| compound | space group | functional | result |
|---|---|---|---|
| Ti3Ta3C4Si2 | P3m1, no. 156 | vdW-DF-cx | density of states N(E) averaged over approximately E_F ± 0.4 eV 0.358 states/eV per atom |
| YPdAg4 | F-43m, no. 216 | DFT (PBEsol) | direction-averaged Drude plasma frequency 4.671 eV; product of resistivity and electron mean free path, averaged over directions 12.32 10⁻¹⁶ Ω m²; Hill-averaged Poisson ratio 0.346; polycrystalline longitudinal sound velocity 4.189 km s⁻¹; v_t (polycrystal) 2.031 km s⁻¹; Debye temperature Θ_D from the average sound velocity 258.0 K |